Computed values

r2SCAN meta-GGA gives cubic Ca3CdO4 in Pm-3m, no. 221 a heat of formation of -2.74 eV atom⁻¹.
r2SCAN+D3(BJ) gives Sc2In3GaN6 in C2/m a heat of formation of -0.75 eV atom⁻¹.
HSE06 hybrid DFT predicts that monoclinic BGa3NP3 in Cm, no. 8 has a heat of formation of -0.23 eV atom⁻¹.
AM05 predicts that rhombohedral AsKLi6O6 in R-3m, no. 166 has a heat of formation of -1.83 eV atom⁻¹.
r2SCAN meta-GGA gives AlBAsSb in Pmm2 a heat of formation of 0.09 eV atom⁻¹.
AM05 predicts that InGa2P3 in Pmm2 (remark: doubtful: it includes the strain energy of another functional's geometry) has a heat of formation of -0.32 eV atom⁻¹.
vdW-DF-cx gives tetragonal CdPb4S3Se2 in I4mm, no. 107 a heat of formation of -0.69 eV atom⁻¹.
MACE-MPA-0+D3(BJ) (machine-learned potential) predicts that monoclinic Sb3ScSe4Te2 in Cm, no. 8 has a heat of formation of -0.55 eV atom⁻¹.
optPBE-vdW predicts that monoclinic double perovskite CrO6SbSr2 in C2/m, no. 12 has a heat of formation of -2.48 eV atom⁻¹.
HSE06 hybrid DFT predicts that monoclinic Pb2Te5 in C2/m, no. 12 (remark: doubtful: it includes the strain energy of another functional's geometry) has a heat of formation of -0.14 eV atom⁻¹.
rSCAN gives trigonal BeHMgSb in P3m1, no. 156 a heat of formation of -0.11 eV atom⁻¹.
HSE06 hybrid DFT gives tetragonal Al4As2SeSn in I-42m, no. 121 a heat of formation of -0.45 eV atom⁻¹.
PET-OMAD-S (machine-learned potential) predicts that trigonal Al3As6B2Ga in P3m1, no. 156 has a heat of formation of -0.10 eV atom⁻¹.
r2SCAN+D3(BJ) predicts that orthorhombic AlAs5Ga2In2 in Imm2, no. 44 has a heat of formation of -0.43 eV atom⁻¹.
GGA-PBEsol gives tetragonal As4BeCdGe2 in I-4, no. 82 a heat of formation of -0.07 eV atom⁻¹.
r2SCAN meta-GGA predicts that trigonal CHf2N5V4 in P3m1, no. 156 has a heat of formation of -1.23 eV atom⁻¹.